Calculated properties

CaZn(CO$_3$)$_2$ [P-4n2, No. 118]
functional: PBEsol, at the ground state's structure
estimated depth of the Ce³⁺ 5d level below the conduction band edge: 0.79 eV

π-yttrium orthoborate
functional: PBEsol, at the ground state's structure
estimated depth of the Ce³⁺ 5d level below the conduction band edge: 0.96 eV

La$_2$SiON$_2$Cl$_2$ [I-4, No. 82]
functional: r2SCAN+U, at the ground state's structure
estimated depth of the Ce³⁺ 5d level below the conduction band edge: 0.46 eV

Gd$_4$LuSc$_3$O$_{12}$ [P-1, No. 2], site: Gd1
functional: PBEsol, at the ground state's structure
estimated depth of the Ce³⁺ 5d level below the conduction band edge: 0.79 eV

LaSi$_2$N$_3$Cl$_2$ [R32, No. 155]
functional: r2SCAN+U, at the ground state's structure
estimated depth of the Ce³⁺ 5d level below the conduction band edge: 0.05 eV

Li2LaAlO4 [I-42m]
functional: r2SCAN+U, at the ground state's structure
estimated depth of the Ce³⁺ 5d level below the conduction band edge: 0.77 eV

K2NiF4-type calcium orthosilicate
functional: PBEsol, at the ground state's structure
estimated depth of the Ce³⁺ 5d level below the conduction band edge: 0.46 eV

YAl$_3$S$_6$ [P-31c, No. 163]
functional: r2SCAN+U, at the ground state's structure
estimated depth of the Ce³⁺ 5d level below the conduction band edge: 0.69 eV

LaGdO3 [Pnma], site: Gd
functional: PBEsol, at the ground state's structure
estimated depth of the Ce³⁺ 5d level below the conduction band edge: 0.63 eV

Rb$_3$GdMgHfO$_6$ [P-6c2, No. 188]
functional: PBEsol, at the ground state's structure
estimated depth of the Ce³⁺ 5d level below the conduction band edge: 0.55 eV

LaYI2Cl4 [R32]
functional: r2SCAN+U, at the ground state's structure
estimated depth of the Ce³⁺ 5d level below the conduction band edge: 0.79 eV

Ca$_{14}$Ac$_7$P$_6$NI$_{28}$ [P3, No. 143], site: Ac1
functional: PBEsol, at the ground state's structure
estimated depth of the Ce³⁺ 5d level below the conduction band edge: 0.27 eV

CaGd$_2$Mg$_2$Si$_3$O$_{12}$ [I4$_1$/acd, No. 142]
functional: PBEsol, at the ground state's structure
estimated depth of the Ce³⁺ 5d level below the conduction band edge: 0.55 eV

La$_3$Al$_5$SiO$_{14}$ [P3, No. 143]
functional: r2SCAN+U, at the ground state's structure
estimated depth of the Ce³⁺ 5d level below the conduction band edge: 0.60 eV

LaMg2PN4 [P3121]
functional: r2SCAN+U, at the ground state's structure
estimated depth of the Ce³⁺ 5d level below the conduction band edge: 0.27 eV

Cs$_2$BaSrI$_6$ [P2$_1$/c, No. 14]
functional: r2SCAN+U, at the ground state's structure
estimated depth of the Ce³⁺ 5d level below the conduction band edge: 2.10 eV